Simulation summary

One impact of a neutral 25 eV Kr atom on initially clean buckled-dimer Si(100)-p(2×2) with 13.5 F atoms added per nm² (along the normal, aimed 0.1 Å from the highest Si atom, closest distance of the line 1.30 Å to F 0.8 Å above the top and 1.50 Å to F 0.6 Å above the top, with the slab at 0 K, depths taken from the host's highest atom, positive beneath, negative above) was studied in r²SCAN molecular dynamics (remark: one trajectory, not a mean), where its distance from the projectile to the nearest atom at 88 fs equals 2.71 Å, its distance from the projectile to the nearest atom at 130.3 fs equals 2.80 Å, its distance from the projectile to the nearest atom at 171.8 fs equals 3.23 Å, its distance from the projectile to the nearest atom at 212.2 fs equals 3.09 Å, its distance from the projectile to the nearest atom at 253.8 fs equals 3.19 Å and its distance from the projectile to the nearest atom at 295.8 fs equals 3.72 Å.
One impact of a neutral 25 eV Cl atom on bare TiN(100) (incident along the normal, aimed at a point 0.1 Å from the highest Ti atom, on a line that passes 0.10 Å from Ti 0.2 Å below the top and 0.10 Å from N 2.2 Å below the top, slab at 0 K, depths below the host's highest atom, negative above it) was studied in r²SCAN molecular dynamics (remark: one trajectory, not a mean), where its distance from the projectile to the nearest atom at 0.7 fs equals 3.54 Å, its distance from the projectile to the nearest atom at 5.8 fs equals 2.90 Å, its distance from the projectile to the nearest atom at 10.9 fs equals 2.25 Å, its distance from the projectile to the nearest atom at 16.2 fs equals 1.61 Å, its distance from the projectile to the nearest atom at 20.3 fs equals 1.40 Å and its distance from the projectile to the nearest atom at 31.9 fs equals 2.54 Å.
One impact of a neutral 25 eV Ar atom on reconstructed clean m-HfO$_{2}$(001) surface (θ = 0°, aim point 0.1 Å from the topmost Hf atom, impact parameters 1.72 Å to O at the top and 0.10 Å to Hf at 0.9 Å below the top, T = 0 K, depth positive below the host's topmost atom and negative above) was studied in r²SCAN molecular dynamics (remark: one trajectory, not a mean), where its distance from the projectile to the nearest atom at 39.9 fs equals 2.25 Å, its distance from the projectile to the nearest atom at 48.6 fs equals 2.85 Å, its distance from the projectile to the nearest atom at 57.1 fs equals 3.35 Å and its distance from the projectile to the nearest atom at 65.6 fs equals 3.83 Å.
One impact of a neutral 25 eV Ne atom on structurally rearranged amorphous Si$_{3}$N$_{4}$ surface bearing NH$_{2}$ and NH groups (normally incident, aim offset 0.1 Å from the highest Si atom, line passing H (0.7 Å above the top) at 0.60 Å and N (at the top) at 0.66 Å, slab 0 K, depth origin at the host's highest atom, increasing downward, negative above) was studied in r²SCAN molecular dynamics (remark: one trajectory, not a mean; a learned potential made the glass), where its distance from the projectile to the nearest atom at 0.8 fs equals 2.79 Å, its distance from the projectile to the nearest atom at 5 fs equals 2.16 Å, its distance from the projectile to the nearest atom at 9.3 fs equals 1.56 Å, its distance from the projectile to the nearest atom at 13.6 fs equals 1.25 Å, its distance from the projectile to the nearest atom at 17.8 fs equals 1.46 Å and its distance from the projectile to the nearest atom at 19.7 fs equals 1.50 Å.